Calculated properties

monoclinic HfO2 (P21/c), In on Hf's site next to interstitial H, charge -1, spin 1/2, about C1 symmetry, nucleus: Hf with 7 O at 2.10 to 2.24 Å and 1 H at 2.38 Å, with the most spin | r²SCAN on HSE06 geometries (remark: this charge is never the stable one) | net spin on the atom (in its Voronoi cell) 0.280 electrons
Mg adatom on bare InAs(110) | r²SCAN+rVV10 (remark: this method missed its lab check on metal adatoms; the adatom is metastable, as it's lower once it enters or rearranges the surface) | adsorption energy from the free atom (negative if bound) -1.674 eV
H-MoTe₂ (one layer) on a polar CuGaP₂Se₆ monolayer substrate, √3×√3 on 1×1 cells, rotated by 30°, the polar layer strained to fit, the polar layer's dipole away from H-MoTe2, which lies on its side without the Cu | rev-vdW-DF2 (remark: not checked against measurements; the polarity is only the starting one, as the polar layer doesn't keep both) | valence band maximum relative to the vacuum above -5.045 eV | conduction band minimum relative to the vacuum above -4.406 eV
gas-phase dissociative electron attachment e⁻ + V(NtBu)F3 → VF3 + NtBu⁻ | B2GP-PLYP-D3(BJ)//ωB97X-D3(BJ) (remark: not checked against measurements) | thermochemical threshold energy at 0 K 4.50 eV
MgO (magnesium oxide), vacancy-mediated calcium diffusion on the magnesium sublattice, path: the lowest for long-range travel, charge -2 | GGA-PBEsol (remark: not checked against measurements) | migration barrier 2.26 eV | migration volume (positive if pressure raises the barrier) 3.2 Å³ | slope of the migration barrier with tensile biaxial strain in the (001) plane (minimum over orientations) -149 meV/% | slope of the migration barrier with tensile biaxial strain in the (001) plane (maximum over orientations) 10 meV/% | slope of the migration barrier with tensile strain under uniaxial stress along [110] (minimum over orientations) -203 meV/% | slope of the migration barrier with tensile strain under uniaxial stress along [110] (maximum over orientations) 63 meV/%
GaN (gallium nitride), Mg_Ga-V_Ga, spin-polarized, total moment 0 μB at charge state 0 and 1 μB at charge state -1, not the lowest-energy structure but a metastable one at charge state -1 | HISS (remark: such values missed their lab check) | vertical emission energy if radiative (electron capture at charge 0) 0.69 eV | vertical photoionization energy (electron release from charge -1) 2.96 eV | vertical emission energy if radiative (hole capture at charge -1) 1.10 eV | vertical photoionization energy (hole release from charge 0) 3.37 eV
gaseous PdMe, name: methylpalladium | binary-encounter-Bethe (BEB) theory on G0W0 levels//ωB97X-D3(BJ) (remark: not checked against measurements) | total electron-impact ionization cross section at 50 eV 10.7 Å² | total electron-impact ionization cross section at 70 eV 11.1 Å² | total electron-impact ionization cross section at 100 eV 10.8 Å² | total electron-impact ionization cross section at 200 eV 8.76 Å² | total electron-impact ionization cross section at 500 eV 5.26 Å² | total electron-impact ionization cross section at 1000 eV 3.22 Å²
hydroxylated β-Ga2O3(010), with 5.8 terminal OH and 5.8 bridging OH per nm², etch step *Ga + *OH + HBr(g) → *Ga-Br + H2O(g) (HBr turning OH into H2O), 1.37 nm² cell | rev-vdW-DF2//r²SCAN+rVV10 (remark: not checked against measurements) | adsorption energy before reaction (negative if bound) -0.36 eV | reaction energy (from the separated reactants to the separated products) -0.11 eV | reaction energy (from the separated reactants to the separated products, at the best site found) -0.67 eV | reaction energy (from the separated reactants to the adsorbed products, before desorption) -1.34 eV
interstitial N at the coincidence interface of Si-terminated NiSi2(111) with N-terminated TiN(111), area per solute 0.88 nm², supercell with 7:12 surface cells, rotation angle 10.9°, in-plane strains in TiN of -2.8% and -2.8% | r2SCAN meta-GGA (remark: this method missed its lab check; an idealized interface, with no sites tried inside the TiN; the fracture surfaces are metastable; the conductor would break within itself first) | Rice-Wang change in the work of separation per solute atom (negative if embrittling) (solute on the NiSi2 fracture surface) -0.55 eV | change in the work of separation per area (solute on the NiSi2 fracture surface) -0.10 J/m²
the reaction H2O2* → OOH* + H* on Rh(111) precovered with 1.9 acac per nm², 1.57 nm² cell, acac: acetylacetonate | optB88-vdW//rev-vdW-DF2 (remark: the same calculation in rev-vdW-DF2 missed its lab check on clean surfaces' barriers; only an estimate, as no saddle converged; a reactant or product has no intact minimum; the clean surface's value is doubtful; the clean surface's cell may differ in width; further bonds break past the saddle) | energy of the transition state less that on the clean surface, both relative to the gas -0.16 eV
monolayer of MoS2, then modified (added Cl: 2.9 per nm²), recoil ejection of Cl from the surface, kick along the outward normal to the Cl atom, which has 1 Cl-Mo bond to the surface and is outermost, 1.40 nm² cell at 0 K, one trajectory after a recoil of 3.439 eV | r²SCAN molecular dynamics | gain in potential energy (at 14 fs) 0.88 eV | gain in potential energy (at 27.08 fs) 1.71 eV | gain in potential energy (at 47.06 fs) 2.37 eV | gain in potential energy (at 71.87 fs) 2.59 eV
gaseous Mn(MeCp)(CO), name: carbonyl(methylcyclopentadienyl)manganese | G0W0@ωB97X-D3(BJ)//ωB97X-D3(BJ) (remark: not checked against measurements) | binding energy of occupied level 13 (counted from the highest, with levels of like energy grouped) 13.6 eV | binding energy of occupied level 14 (counted from the highest, with levels of like energy grouped) 13.7 eV | binding energy of occupied level 15 (counted from the highest, with levels of like energy grouped) 14.5 eV | binding energy of occupied level 16 (counted from the highest, with levels of like energy grouped) 14.5 eV | binding energy of occupied level 17 (counted from the highest, with levels of like energy grouped) 14.5 eV | binding energy of occupied level 18 (counted from the highest, with levels of like energy grouped) 14.6 eV